We ran DFT-r2SCAN on an O atom (bonded to 2 Ga and 1 Zn; 3.46 Å from the defect) at an O vacancy with one H 2.8 Å away (charge -1; as H on metal; the missing O was bonded to 2 Ga and 1 Zn; the metals nearest to the vacant site are Ga at 1.5 Å, Ga at 1.5 Å, Zn at 2.6 Å, Ga at 3.5 Å and Zn at 3.5 Å) in amorphous ternary oxide containing gallium and zinc in a mole ratio of 2 to 1 (remark: not checked against measurements; a learned potential made the glass; metals trap two of the electrons; without the cell's charged background, about 0.2 eV higher per unit of positive charge; with the core hole its sign may differ) and found that its initial-state contribution to the O 1s binding energy shift from the average over O atoms in the defect-free film is 0.23 eV and its ΔE_B(O 1s, initial state) with respect to the same site in the defect-free cell is -0.06 eV.
When WOF₄(H₂O)⁻ (aq) (distorted octahedral, doublet) is calculated with ωB97M-V/SMD//B3LYP-D4 with no outer waters, the IAO charge on W is 2.04 e, the mean IAO partial charge on the F ligands is -0.62 e, the IAO atomic charge of the oxido ligand is -0.68 e, the OH2 ligand group charge from intrinsic atomic orbital analysis is 0.12 e, the highest IAO charge on any H atom is 0.434 e and the atomic spin population of tungsten is 0.92.
When niobium diffusion by exchange with a vacancy in HfN [Fm-3m] (on Hf's site, paired with a vacancy of Hf, rich limits set by the pure elements or spontaneous vacancies, ignoring other compounds) is calculated with PBEsol on r2SCAN geometries (remark: the same calculation in r2SCAN missed its lab check; diffusion in real samples may be far faster), the Hf-rich activation energy for diffusion via equilibrium vacancies is 6.61 eV and the N-rich activation energy for diffusion via equilibrium vacancies is 4.71 eV.
We ran optB88-vdW//rev-vdW-DF2 on the decomposition of chemisorbed or physisorbed SiCl₂F₂ to surface-bound SiClF₂ and Cl on Si/Ti-terminated Ti₅Si₃(0001) (remark: the same calculation in rev-vdW-DF2 missed its lab check; the program warned about an electronic state; the barrier may be too low, as DFT didn't follow the whole path; it probably has a faster way to split) and found that its barrier height from the adsorbed reactant to the transition state is 0.25 eV and its transition-state energy referenced to the vapour-phase reactant is -1.94 eV.
When the surface reaction SiBr₂CH₃_ads → CH₃_ads + SiBr₂_ads over W(110) is calculated with optB88-vdW//rev-vdW-DF2 (remark: the same calculation in rev-vdW-DF2 missed its lab check; the barrier may be far too high, as the path may not begin at the reactant's lowest pose; only an estimate, as no saddle converged; a reactant or product has no intact minimum; further bonds break past the saddle), the barrier height from the adsorbed reactant to the transition state is 1.65 eV.
When the recoil ejection of SiBr from the surface of clean Si(100)-p(2×2) buckled-dimer surface after addition of 0.8 HBr per nm² (kick along the outward normal to the group SiBr as a whole, which has 3 Si-Si bonds to the surface and whose Si lies 2.09 Å below the highest atom, 1.18 nm² cell at 0 K, one trajectory after a recoil of 17.86 eV) is calculated with r2SCAN molecular dynamics, the E_kin,⊥(SiBr) at t = 74.77 fs is 8.71 eV, the E_kin,⊥(SiBr) at t = 89.33 fs is 7.95 eV, the E_kin,⊥(SiBr) at t = 102.41 fs is 7.49 eV and the E_kin,⊥(SiBr) at t = 115.61 fs is 7.17 eV.
We ran PBEsol ΔSCF on r2SCAN+rVV10 geometries on an O atom (in NO; bonded to N, and to Si of the surface) of reacted NO (turned into CH3NO (with CH3 from the slab, on Si)) on amorphous SiO₂ surface with Si-CH₃ species at an areal density of 4.1 nm⁻² (coverage 0.69 per nm²) (remark: not checked against measurements; one small patch, and a learned potential made the glass; other products may be lower) and found that its O 1s BE shift from O with 2 bonded H neighbors in H₂O vapor is -1.54 eV.
When Ti on Si's site next to interstitial C in 4H-SiC [P63mc] (4H polytype, charge +1, spin 1/2, on the quasi-cubic site of Si, about Cs symmetry, nucleus: Si with 4 C at 1.86 to 1.93 Å, 4.54 Å from the atom with the most spin) is calculated with r2SCAN on HSE06 geometries (remark: this charge is never the stable one; the isotropic part lacks core polarization), the isotropic HFCC of ²⁹Si is -36.1 MHz and the axial component b of the ²⁹Si hyperfine tensor (A∥ = a + 2b) is -3.84 MHz.
We ran r2SCAN-D4//ωB97X-D3(BJ) on the gas-phase protolysis MoOCl4 + CH3CH2OH → MoO(CH3CH2O)Cl3 + HCl (remark: the same calculation in ωB97M-V missed its lab check on transition metals' reaction enthalpies) and found that its enthalpy of reaction at 298 K is -40.0 kJ/mol.
When one F atom on free-standing monolayer h-BN with a Stone-Wales defect (the relaxed defect's two sides differ, and one is called the upper, at its deepest site) is calculated with r2SCAN+rVV10 (remark: bonds of the sheet break open; new bonds form within the sheet; the atom heals the defect), the calculated E_g at Γ (72-atom periodic sheet) is 0.06 eV.
When the (O_{S}–Nb_{Mo}) defect complex in 2H-MoS₂ [P6₃/mmc] (2H polytype, at the measured lattice, charge -1, Cs symmetry, local vibrational mode: the 3rd highest of 4) is calculated with RPBE (remark: may lie within the host's longitudinal optical band), the harmonic wavenumber is 470 cm-1.
We ran DFT-HSE06 on the point defect Li_{Sb} in BiSbTe₃ [P2/m] (an ordered alloy, with the pure elements as reservoirs) (remark: an unsure finite-size correction; not checked against measurements) and found that its formation energy ΔE_f with the Fermi level at the center of the bandgap is -1.44 eV, its favored charge state for the Fermi level at the gap center is -2 e and its E_form at the VBM (q = -2) is -0.80 eV.
We ran DFT-r2SCAN on a Ga vacancy near the interface of Al2SiO5 on GaN(0001) (0.8 Å into the GaN from interface 1, the Ga face, (0001), of GaN against Al2SiO5, at a site bonded to 3 N + 1 O) (remark: one site in one model; the same calculation in HSE06 missed its lab check) and found that its U_eff = E(q+1) + E(q−1) − 2E(q) at q = -2 is 0.67 eV.
We ran r2SCAN+rVV10//rev-vdW-DF2 on SiClF2 adsorbed on Si-terminated HfSi(210) (axes b < c < a) (remark: the same calculation in rev-vdW-DF2 missed its lab check) and found that its reaction energy of formation from gaseous HF, SiH₄, HCl and H₂ is -4.89 eV.
When a free-standing [100] NW (diameter 0.82 nm) of PtAl₂ [Fm-3m] (18 atoms per repeat, as Al12Pt6) is calculated with PBEsol on rescaled r2SCAN geometries (remark: not checked against measurements), the energy ΔE above the bulk crystalline phase (T = 0 K) is 0.909 eV per atom and the effective surface energy γ_eff at 0 K (excess energy per nominal area) is 1.74 J m⁻².
When an O atom (neighbours Zn at 1.92 Å (which has 4 O), In at 2.04 Å (5 O), In at 2.07 Å (6 O), Ga at 2.33 Å (5 O)) in amorphous In-Ga-Zn oxide (In:Ga:Zn = 2:1:1) (defect-free, quenched sample 6, 1 eV broadening, energy scale calibrated to ZnO's measured peak) is calculated with LAK with a full core hole on r2SCAN geometries (remark: such values missed their lab check; a learned potential made the glass), the rising-edge energy at 0.25 Mb in the O K-edge absorption spectrum is 531.90 eV, the centroid energy of the O K-edge absorption spectrum between 528 and 548 eV is 538.82 eV, the 1st peak energy in O K-XANES (of 4 peaks) is 533.7 eV, the absorption peak position E_peak at the O K edge (peak 2 of 4) is 535.0 eV, the photon energy at the 3rd of 4 O K-edge absorption maxima is 539.9 eV and the 4th peak energy in O K-XANES (of 4 peaks) is 546.6 eV.
When a Cl atom (in Cl2Si; bonded to Si) of the adsorbed product of the step SiCl3* → SiCl2* + Cl* (earlier: Si2Cl6 dissociates at its bond to SiCl3; SiCl3 = trichlorosilyl) on bare β-Si3N4(0001) (coverage 0.67 per nm²) is calculated with r2SCAN ΔSCF on r2SCAN+rVV10 geometries (remark: not checked against measurements; the surface is metastable, as it has a lower form; the product may have lower forms), the ΔBE(Cl 2p3/2) vs. Cl bonded to Si in Si₂Cl₆(g) is -1.13 eV, the Cl 2p3/2 BE shift, initial-state part (reference: Cl bonded to Si in gas-phase Si₂Cl₆) is 0.01 eV and the Cl 2p3/2 core-level shift minus its initial-state part, relative to Cl bonded to Si in gas-phase Si₂Cl₆ is -1.14 eV.
We ran rev-vdW-DF2 on the reaction Cu(P(CH3)3)(Cp)* → Cu(cyclo[CCHCHCHCH])(P(CH3)3)* + H* on Al-terminated θ-CuAl2(001) precovered with 21.9 Cu per nm² (1.83 nm² cell) (remark: this method missed its lab check on clean surfaces' barriers; the layer has a lower arrangement that the search missed; the surface itself rearranges; the layer is metastable) and found that its transition-state energy referenced to the vapour-phase reactant is -1.32 eV and its change in transition-state energy from the clean surface, with both energies relative to the gas is -0.60 eV.
When an O atom (bonded to 2 In and 2 Ga; 3.58 Å from the defect) at interstitial H (charge +1; as a hydroxyl; nearest metals Ga at 2.3 Å, In at 2.4 Å, Ga at 2.5 Å, In at 2.7 Å and Ga at 2.8 Å) in amorphous In-Ga oxide (In:Ga = 1:5) is calculated with HSE06 on r2SCAN geometries (remark: such values missed their lab check; a learned potential made the glass), the ¹⁷O C_Q is -2.62 MHz.
We ran PBE0-D3(BJ)//ωB97X-D3(BJ) on gaseous CdF2 (name: cadmium difluoride) (remark: not checked against measurements; this method's vertical and adiabatic electronic energies are in an impossible order, so at least one is poor) and found that its AIE is 12.79 eV.
We ran r2SCAN+rVV10 on rescaled rev-vdW-DF2 geometries on Ir in place of one Si atom 3.0 Å below the Co/Si-terminated CoSi(100) surface (remark: the same calculation in rev-vdW-DF2 missed its lab check on pure metals; the slab may have a lower magnetic state) and found that its seg. energy (ref. like site at depth 4.4 Å, negative favors this site) is -0.10 eV.
We ran r2SCAN molecular dynamics on the recoil ejection of H from the surface of pristine Mo(110) after an uptake of 14.3 H atoms nm⁻² (kick along the outward normal to the H atom, which has 3 H-Mo bonds to the surface and is outermost, 0.84 nm² cell at 0 K, one trajectory after a recoil of 3.303 eV) and found that its normal kinetic energy of the H atom at 2.2 fs is 2.76 eV, its normal kinetic energy of the H atom at 4.77 fs is 1.69 eV, its normal kinetic energy of the H atom at 8.28 fs is 0.71 eV, its normal kinetic energy of the H atom at 12.55 fs is 0.36 eV and its normal kinetic energy of the H atom at 21.03 fs is 0.17 eV.
We ran r2SCAN-D4/SMD//B3LYP-D4 with no outer waters on the reaction [Fe(H₃SiO₄)(H₂O)₅]⁺ + H₃SiO₄⁻ ⇌ [Fe(H₃SiO₄)₂(H₂O)₄] + H₂O in water (ligand, in any protonation state: silicate) (remark: the same calculation in ωB97M-V/SMD missed its lab check; the method's mean absolute error on like measurements is 10.1 log units) and found that its log stability constant (log₁₀ K) at 25 °C is 7.9.
We ran DD-PBE0 on a-Ga₂O₃:O_i (at a site where it rests at charge 0 as a peroxide ion, with O bonded to Ga at 1.93 Å, Ga at 1.95 Å, and O bonded to Ga at 1.93 Å, Fermi level at the conduction band minimum, against ½O2) (remark: a learned potential made the glass; not checked against measurements, and a related check on crystals missed; a single hole may be bound too weakly; one site in one model; includes a lasting rearrangement of the glass) and found that its formation energy at charge -1 is -0.81 eV.